Simulation summary

Within r2SCAN+rVV10, an N atom (in C9H16HfN2; bonded to 2 C and Hf) of the adsorbed product of the step O-Hf(C5H5)(NMe2)2* + H → O-Hf(C5H5)(NMe2)(NMeCH2)* + H2 (earlier: HfCp(NMe2)3 binds at O-H and loses NMe2 as HNMe2) on OH-terminated α-cristobalite SiO2(101) bearing 4.9 single Si–OH groups per square nanometer (adsorbed at an areal density of 0.61/nm²) (remark: the product may have lower forms) is found to have a length of the shortest nitrogen–carbon bond of 1.36 Å, a distance from N to its farthest bonded C neighbor of 1.47 Å, a bond distance R(N–Hf) of 2.05 Å and a z − z(top heavy atom of the adsorbate-free surface) of 2.2 Å.